DFT results

| compound | space group | method | atomic volume [Å³/atom] |
|---|---|---|---|
| Ba2Sc2CuAgSe6 | Pm | PBEsol | 24.6 |
| YCuBi2 | P4/nmm | PET-MAD-S 1.6 (machine-learned potential) | 24.7 |
| TiTa2Nb2C4 | Cm, monoclinic | PBEsol | 11.9 |
| BaSrBi4O12 | C2/m | PBEsol | 16.7 |
| Pd6Al | R-3, rhombohedral | PBEsol | 14.4 |
| ordered Mg0.5Cd0.25Zn0.25O | P3m1, trigonal | PBEsol | 12.9 |
| NbPtGe | Pnma, orthorhombic | HSEsol | 15.5 |
| BaPd2Ga | P63/mmc | r²SCAN+SOC | 23.7 |
| LaRu2GeP | I4mm, tetragonal | r²SCAN+SOC | 17.9 |
| La3Rh2In3 | C2/m, monoclinic | PET-OMAD-S (machine-learned potential) | 25.1 |
| ScGe2 | Cmcm, orthorhombic | PBEsol | 17.8 |
| SrCoRh4P2 | Immm, orthorhombic | PBEsol | 14.8 |